{"compound": "α-Al2O3", "space_group": "R-3c", "system": "Br on O's site, net spin 1 μB at charge 0 and 0 μB at charge -1", "method": "HSE06", "remark": "one charge is never the lowest (negative U)", "configuration coordinate displacement ΔQ for the 0/-1 transition [amu^½ Å]": 1.90, "largest atom displacement on changing charge state, 0/-1 [Å]": 0.20}
{"compound": "monoclinic HfO2", "space_group": "P21/c", "system": "S on O's site, on the O site with 3 Hf neighbours at a mean 2.08 Å, net spin 1 μB at charge +1 and 0 μB at charge 0", "method": "DD-r²SCAN", "remark": "it has rearranged away from the named sites; one charge is never the lowest (negative U)", "configuration coordinate displacement ΔQ for the +1/0 transition [amu^½ Å]": 3.03, "largest atom displacement on changing charge state, +1/0 [Å]": 0.36}
{"compound": "alpha-quartz SiO2", "space_group": "No. 154", "system": "complex of a C-for-O substitution and a H interstitial, net magnetization 1 μB (q = 0), 0 μB (q = -1)", "method": "HSE06", "configuration coordinate displacement ΔQ for the 0/-1 transition [amu^½ Å]": 1.67, "largest atom displacement on changing charge state, 0/-1 [Å]": 0.14}
{"compound": "β-Si3N4", "space_group": "P63/m", "system": "Hg on Si's site, net spin 2 μB at charge 0 and 1 μB at charge -1", "method": "r2SCAN", "configuration coordinate displacement ΔQ for the 0/-1 transition [amu^½ Å]": 1.29, "largest atom displacement on changing charge state, 0/-1 [Å]": 0.10}
{"compound": "zinc-blende Si0.5Ge0.5", "system": "Co-for-Si substitution, alloy with ordered site occupancy, spin-only moment 1 μ_B at charge state 0, 2 μ_B at charge state -1", "method": "HSE06", "remark": "may be a broken-symmetry spin state", "configuration coordinate displacement ΔQ for the 0/-1 transition [amu^½ Å]": 1.93, "largest atom displacement on changing charge state, 0/-1 [Å]": 0.08}
{"compound": "4H-SiC", "system": "O-for-C substitution, k-type C site, M = 1 μB (q = +1), M = 0 μB (q = 0), metastable structure at q = +1", "method": "r2SCAN", "configuration coordinate displacement ΔQ for the +1/0 transition [amu^½ Å]": 3.99, "largest atom displacement on changing charge state, +1/0 [Å]": 0.57}
{"compound": "Si-I", "system": "In–vacancy pair, net magnetization 1 μB (q = 0), 2 μB (q = -1)", "method": "HSE06", "remark": "it has rearranged away from the named sites; the spin is unsure", "configuration coordinate displacement ΔQ for the 0/-1 transition [amu^½ Å]": 0.69, "largest atom displacement on changing charge state, 0/-1 [Å]": 0.03}
{"compound": "wurtzite AlN", "system": "C-for-N substitution, net magnetization 1 μB (q = +4), 0 μB (q = +3)", "method": "r2SCAN", "remark": "it has rearranged away from the named sites; one charge is never the lowest (negative U); the spin is unsure; an unsure charge correction; one charge would lose its carrier to a band", "configuration coordinate displacement ΔQ for the +4/+3 transition [amu^½ Å]": 2.67, "largest atom displacement on changing charge state, +4/+3 [Å]": 0.37}